First-principles data

Ga4NAs3 in Cm, monoclinic / DFT-LDA / theoretical band-gap energy 0.00 eV
C2Cl16Si6 in P-1, triclinic, at 4.5 GPa / DD-RSH-CAM / theoretical band-gap energy 7.25 eV
LaPdIn in P-6m2, hexagonal / AM05 / theoretical band-gap energy 0.00 eV
dimorphite (As4S3) in Pnma, +1% biaxial strain in the (001) plane / r2SCAN+D3(BJ) / theoretical band-gap energy 2.19 eV
G-phase MnAl12, at 20 GPa / PBEsol+DMFT / theoretical band-gap energy 0.00 eV
YGeSi in Cmcm, orthorhombic / HISS / theoretical band-gap energy 0.00 eV
Nb2Sn3S2Se8 in P3m1 / DFT-LDA / theoretical band-gap energy 0.00 eV
Zr2Nb4FeAs2 in Amm2, orthorhombic / HSE06 hybrid DFT / theoretical band-gap energy 0.00 eV
Zr2TiS2Se4 in P3m1, trigonal / HSEsol / theoretical band-gap energy 0.50 eV
Y3CuO in P4/mbm, tetragonal / r2SCAN+SOC / theoretical band-gap energy 0.00 eV
Nb5CoRu5Pt in Imm2, orthorhombic / r2SCAN meta-GGA / theoretical band-gap energy 0.00 eV
C4H9N5 in C2/c, -1.5% biaxial strain in the (001) plane, other dimensions held / HSE06+D3 / theoretical band-gap energy 6.95 eV
BaP2O4H4 in Ccce, +0.5% uniaxial strain along [001] / r2SCAN+D4 / theoretical band-gap energy 5.51 eV
Pb3Nb2TiO9 in P-3m1, on the lattice of Ba3Nb2TiO9 / HSE06 hybrid DFT / theoretical band-gap energy 0.00 eV
ordered In0.8Al0.2P0.6As0.4 in Imm2, orthorhombic / r2SCAN50 / theoretical band-gap energy 3.30 eV
CdIrNiGa in F-43m, cubic / HSE06 hybrid DFT / theoretical band-gap energy 0.00 eV
BiSbSe2Te in R-3m, rhombohedral / HSE06+D3 / theoretical band-gap energy 1.08 eV; vs experiment: BiSbSe2Te (phase not stated): band gap 0.3 eV (single crystal, approximate, bulk gap of topological insulator)
La2AgAuO4 in P-1, triclinic, uniaxial [010] strain of +2% / r2SCAN-L / theoretical band-gap energy 2.04 eV
C6H6Se4 in P2_1, monoclinic, at 2 GPa / HSE06+D3 / theoretical band-gap energy 1.50 eV
Sc4AuCu2Zn in R-3m, rhombohedral / r2SCAN meta-GGA / theoretical band-gap energy 0.00 eV
YSn3 in P4/mmm, on the lattice of NpSn3 / HSE06 hybrid DFT / theoretical band-gap energy 0.00 eV
Pb2CdSeO6 in Fm-3m, cubic / r2SCANh / theoretical band-gap energy 2.05 eV
Sn4Se3SC4N4F4 in Pm, -1.5% biaxial strain in the (001) plane / evGW0@r2SCAN / theoretical band-gap energy 4.26 eV
Mg3Cd2ZnTe6 in P-4m2, tetragonal / DFT-LDA / theoretical band-gap energy 1.24 eV
BaMgSeSO8 in R3, at 2.5 GPa / DD-RSH-CAM / theoretical band-gap energy 9.27 eV
CaAgGa3 in I-4m2, tetragonal / HSE06 hybrid DFT / theoretical band-gap energy 0.00 eV
ordered Ba0.25Sr0.5Ca0.25MgCoGa2 in I4/mmm, tetragonal / HSE06 hybrid DFT / theoretical band-gap energy 0.00 eV
Ca5Cd4Sn in P4/mmm, tetragonal / r2SCAN meta-GGA / theoretical band-gap energy 0.00 eV
FeCuC5N6O in I4mm, tetragonal, under biaxial strain of +1.6% in the (110) plane, other dimensions fixed / PBEsol+DMFT / theoretical band-gap energy 1.86 eV
Si5Ge4Sn in Imm2, +2.4% uniaxial strain along [001] / HSE06 hybrid DFT / theoretical band-gap energy 0.76 eV
Mn3Pt5 in P2/m, monoclinic, (001) plane strained biaxially by -0.5% / HSE06 hybrid DFT / theoretical band-gap energy 0.00 eV
Mo6MnFeAl4C4 in Cm, monoclinic / HISS / theoretical band-gap energy 0.00 eV